Calculated properties

According to r2SCAN meta-GGA, LaThNi2 (P21/m) has a free-carrier plasma energy without interband screening of 3.85 eV, a smallest principal Drude plasma energy ħω_p of 3.40 eV, a lowest-energy plasmon of 12.89 eV, a quasi-static Q$_{LSPR}$ (−ε$_{1}$/ε$_{2}$) at 633 nm of 0.11, a solar absorptivity of the opaque material of 39 % and a VLT (10 nm film) of 21 %.